DFT results

When the etch step (*N)2(*NH)SiH + HCl(g) → (*N)(*NH)SiHCl + *NH (HCl breaking the Si-N back bond (to *N)) on β-Si3N4(0001) with 6.0 Si-H and 6.0 NH per nm² (1.50 nm² surface cell) is calculated with r²SCAN+rVV10 (remark: charges from the smooth valence density), the combined Bader charge at the saddle point of the atoms originally in the gas phase is -0.35 e and the net charge of the gas-derived atoms from Bader analysis of the adsorbed product state is -0.33 e.